Simulation summary

formula, space group, case, functional, volume [Å³ per atom]
Bi₃CoO₆, "P1, triclinic", -, PBE+U, 14.9
Zr2TiSiO8, Cmmm, -2% uniaxial strain along [100], r2SCAN, 10.8
Mo4S5Se3, P3m1, -, PBE+D3(BJ), 18.1
PdIr, "R3̄m, rhombohedral", -, PET-OMat-S (machine-learned potential), 14.8